Relaxed structures from a DFT study of Sr on Hf's site next to a vacancy of O in HfO2 (Pca21); on the O site with 3 Hf at a mean 2.10 Å

They can include metastable forms, forms that only their symmetry keeps from distorting, and reference structures, such as a clean host or a free molecule. Many lattices were held, and may come from another functional. Learned potentials proposed many of the starting structures, and made any amorphous part.

A supercell with the defect (47 Hf, 95 O and 1 Sr atoms, charge +1, net moment 1 μB), relaxed in HSE06:
143
Lattice="-5.2461 -10.0602 5.0588 -5.2461 5.0301 -10.1176 5.2461 -5.0301 -10.1176" pbc="T T T"
Hf -0.165 -1.175 -17.694
O -1.406 -4.837 -16.448
O -1.393 0.205 -16.402
O -0.714 -2.175 -15.879
Hf -2.416 -6.208 -15.177
Hf 0.171 -3.866 -15.177
Hf -2.445 -1.189 -15.162
O -3.914 -5.312 -13.901
O -1.24 -4.826 -13.901
O -3.835 -0.196 -13.917
O -1.213 0.191 -13.906
O -1.929 -7.235 -13.394
O -4.554 -2.894 -13.379
O 0.707 -2.853 -13.37
O -1.933 -2.165 -13.343
O -4.51 -7.926 -12.702
Hf -0.193 -6.209 -12.657
Hf 2.439 -3.886 -12.689
Hf -2.72 -8.977 -12.636
Hf -2.815 -3.857 -12.646
Hf -0.182 -1.171 -12.646
Hf -2.808 1.176 -12.621
Hf -5.481 -6.109 -12.524
O 3.727 -4.957 -11.466
O -1.395 -9.879 -11.354
O 1.162 -5.182 -11.399
O -1.426 -4.822 -11.384
O -4.035 -0.195 -11.387
O -1.419 0.184 -11.378
O -4.005 -10.293 -11.322
O -4.036 -5.184 -11.345
O -3.332 -7.87 -10.854
O 2.082 -2.855 -10.855
O -5.95 -2.179 -10.858
O -0.742 -7.189 -10.849
O -3.323 -2.852 -10.841
O -0.662 -2.165 -10.835
O -3.312 2.131 -10.791
O -5.986 -7.142 -10.724
Hf 0.19 -8.845 -10.161
Hf -2.474 -11.259 -10.088
Hf -5.106 -8.895 -10.135
Hf 2.793 -6.218 -10.102
Hf -2.437 -6.126 -10.097
Hf 0.189 -3.854 -10.123
Hf -5.077 -3.824 -10.06
Hf -2.448 -1.173 -10.113
Hf -5.067 1.172 -10.102
O -1.233 -9.799 -8.859
O 1.358 -5.226 -8.862
O -1.201 -4.828 -8.864
O -3.839 -0.208 -8.855
O -6.465 0.173 -8.862
O -3.836 -10.24 -8.817
O -3.829 -5.201 -8.837
O 3.894 -4.967 -8.751
O -6.462 -4.845 -8.839
O -1.235 0.187 -8.848
O 0.833 -2.768 -8.396
O -1.874 -12.232 -8.274
O -4.517 -7.895 -8.299
O 0.709 -7.899 -8.327
O 3.339 -7.274 -8.304
O -7.176 -7.194 -8.265
O -1.935 -7.197 -8.328
O -4.519 -2.856 -8.289
O -7.141 -2.183 -8.346
O -1.886 -2.194 -8.32
O -4.542 2.157 -8.285
Hf -0.117 -11.123 -7.778
Hf -2.827 -8.876 -7.561
Hf 2.455 -8.887 -7.574
Hf -5.429 -6.195 -7.582
Hf -0.182 -6.229 -7.594
Hf -2.785 -3.858 -7.558
Hf 2.461 -3.909 -7.606
Hf -5.42 -1.171 -7.582
Hf -0.196 -1.169 -7.565
Hf -2.804 1.172 -7.586
Hf -8.051 -3.855 -7.544
O 1.16 -10.268 -6.35
O -9.165 -5.326 -6.382
O -1.385 -10.259 -6.276
O -4.082 -10.224 -6.289
O -4.01 -5.244 -6.321
O 1.231 -5.239 -6.339
O -1.386 -4.887 -6.332
O -6.612 -4.804 -6.308
O -4.027 -0.189 -6.331
O -1.404 0.185 -6.326
O -8.508 -2.751 -5.86
O -0.753 -7.323 -5.845
O -5.961 -7.18 -5.781
O -3.314 -2.883 -5.772
O 1.923 -2.85 -5.823
O -0.712 -2.201 -5.811
O -5.901 -2.143 -5.76
O -3.316 -7.937 -5.747
O 1.905 -7.926 -5.747
O -3.318 2.142 -5.744
Hf -7.739 -6.171 -5.063
Hf -2.452 -6.209 -5.054
Hf -5.066 -3.862 -5.056
Hf 0.194 -3.857 -5.053
Hf -2.447 -1.186 -5.052
Sr 0 -13.735 -5.027
Hf 0.16 -8.934 -5.034
Hf -5.139 -8.845 -5.044
Hf -2.662 -11.172 -4.935
O -1.312 -9.839 -3.772
O -3.825 -5.217 -3.806
O -6.44 -4.865 -3.791
O -1.196 -4.864 -3.822
O -3.866 -0.217 -3.811
O -1.231 0.182 -3.813
O -3.911 -10.195 -3.737
O -9.06 -5.225 -3.724
O -1.704 -12.325 -3.437
O 0.72 -2.849 -3.268
O -1.902 -2.198 -3.287
O -4.548 -7.867 -3.242
O -7.157 -7.207 -3.215
O -1.92 -7.179 -3.238
O -4.55 -2.87 -3.232
Hf -2.825 -8.826 -2.485
Hf -5.419 -6.207 -2.509
Hf -0.162 -6.198 -2.534
Hf -2.788 -3.858 -2.546
Hf -0.165 -1.159 -2.489
O -4.046 -10.238 -1.255
O -4.023 -5.209 -1.28
O -1.394 -4.841 -1.287
O -1.439 -9.862 -1.239
O -3.347 -7.872 -0.697
O -5.943 -7.172 -0.663
O -3.342 -2.85 -0.747
O -0.701 -2.187 -0.706
Hf -5.09 -8.894 0.021
Hf -2.413 -6.199 -0.012
Hf -2.493 -11.233 0.058
O -3.841 -5.207 1.219
O -3.864 -10.204 1.254
O -4.581 -7.883 1.878
